Simulation summary

| crystal | space group | theory | energy difference between the n-type and p-type doping limits [eV] |
|---|---|---|---|
| Hg2TeO5 | No. 33 | derived from HSE06, and from the study of doping limits (r²SCAN, against HSE06's band edges) | 1.29 |
| ordered Cd0.2Zn0.8Te | No. 82 | derived from HSE06, and from the study of doping limits (r²SCAN+rVV10, against HSE06's band edges) | 2.32 |